Computed values

When tetragonal GaBP₂ (#115) (-0.5% (001) biaxial strain) is calculated with PBEsol on HSE06 bands + SOC (remark: doubtful), the directionally averaged electron mobility in the plane of the applied strain at T = 300 K is 907.0 cm² V⁻¹ s⁻¹ and the μh (300 K, perpendicular to the strained plane) is 739.4 cm² V⁻¹ s⁻¹.